Compound, Functional, Result
Σ27(115) Cu GB with O_i in cavity 1, "r²SCAN (on a learned potential's structure, mesh ang: 32)", segregation energy per defect -0.91 eV
oxygen on Tc(0001) at +5% strain, the mean of r²SCAN and BEEF-vdW, O adsorption energy from 1/2 to 1 ML -2.97 eV; energy of swapping the top two layers under oxygen 0.00 eV/atom
Σ17(223) Co GB with N_i at site 1, "r²SCAN (lead ang: 30)", specific resistance 0.915 fΩ m²
"H hopping along Si⁰-Si³⁺-O at a Si(110)/SiO2 interface, model H (entry 52: Si-Si 2.31 Å, Si-O-Si 146°)", PET-MAD (a learned potential), migration barrier 1.47 eV